PdAsSe in P2_13 | r2SCAN | ΔSC: 0.17 meV | relative spread of the superconducting gap: 35 % | London penetration depth λL: 67 nm | coherence length: 330 nm | Sommerfeld constant γ including the electron-phonon factor (1 + λ): 6.7 mJ/(K² mol of formula units) | spin-summed density of states at the Fermi energy: 0.64 per eV per atom